Calculations on Mg at the (11-23)[1-100] symmetric tilt grain boundary of hcp Ru (solute swapped for a Ru atom 1.7 Å from the plane of the boundary, one per 0.83 nm² of boundary area) with DFT (r2SCAN) (remark: this method missed its lab check) yield an E_seg relative to a substitutional site in bulk Ru (negative if bound) of -0.51 eV.